potassium zinc phosphide K4ZnP2 (R-3m, #166) / r2SCAN+rVV10 / energy of formation -0.52 eV/atom